DFT results

Q: What does revPBE give for a (111) thin film of CaCd3 (about 13 Å thick, with Bi for the outermost Ca) (remark: doubtful)?
A: The DOS within ~0.2 eV of E_F is 0.538 states/eV per atom.